KVHBP2O9 (P-1); r2SCAN+U; me*: 7.70 m_e
monoclinic Sr₆Bi₃Sb (P2₁/c); r2SCAN+rVV10; me*: 0.14 m_e
cubic Cs₃NbPo₄ (I-43m); r2SCAN+rVV10; me*: 0.96 m_e
monoclinic Lu₂NCl₃ (C2/m); r2SCAN+rVV10; me*: 1.30 m_e
tetragonal BaCoF₄ (I4/mcm); r2SCAN+U; me*: 5.20 m_e
Ba2PI (R-3m); r2SCAN+rVV10; me*: 0.46 m_e
trigonal Ba₃Al₂MoO₈ (P-3m1); r2SCAN+U; me*: 5.00 m_e
trigonal Tl₆Si₂O₇ (P-3); r²SCAN; me*: 0.44 m_e
CaB3O4(OH)3·H2O (P21/c); r²SCAN; me*: 0.57 m_e
orthorhombic GeAsS (Pnna); r2SCAN+rVV10; me*: 0.52 m_e
La2Ti2O5Se2 (C2/m); r²SCAN; me*: 1.30 m_e
rhombohedral Rb₄BeSb₂ (R-3m); r2SCAN+rVV10; me*: 0.29 m_e
KTaTeO6 (P-31c); r²SCAN; me*: 0.79 m_e
cubic CsSnI₃ (Pm-3m); r2SCAN+rVV10; me*: 0.20 m_e
LiSr2SiO4F (P21/m); r²SCAN; me*: 0.49 m_e
trigonal K₂IrAgH₆ (P-3m1); r²SCAN; me*: 0.69 m_e
rhombohedral Sr₃HgBr₈ (R-3m); r2SCAN+rVV10; me*: 0.46 m_e
orthorhombic Ag₃NbSe₂S₂ (Cmm2); r2SCAN+rVV10; me*: 1.40 m_e
cubic K₂FeIO₆ (Fm-3m); r²SCAN; me*: 0.73 m_e
monoclinic LiSn₂BrCl₄ (C2/m); r2SCAN+rVV10; me*: 0.49 m_e
monoclinic NaYSi₂O₆ (C2/c); r²SCAN; me*: 0.50 m_e
ScPuO5 (C2/c); r²SCAN; me*: 3.70 m_e
monoclinic LaSbO₃ (P2₁/m); r2SCAN+rVV10; me*: 1.20 m_e
RbGa(HPO3)2 (P63mc); r²SCAN; me*: 0.58 m_e
triclinic C₁₁H₁₀N₄O₃ (P-1); r2SCAN+rVV10; me*: 7.50 m_e
tetragonal Ag₂ScGaS₄ (I-4); r²SCAN; me*: 1.10 m_e
tetragonal FrRbH₂ (P4/mmm); r2SCAN+rVV10; me*: 0.50 m_e
cubic Cm₂Tc₂O₇ (Fd-3m); r²SCAN; me*: 2.90 m_e
hexagonal LaSeF (P6₃/mmc); r2SCAN+rVV10; me*: 0.99 m_e
monoclinic Rb₃Pr₂HoTe₆ (C2/m); r2SCAN+rVV10; me*: 0.50 m_e
tetragonal NaCd₂AlO₄ (I-42m); r²SCAN; me*: 0.30 m_e
Rb4MgU3O12 (Im-3m); r²SCAN; me*: 50.00 m_e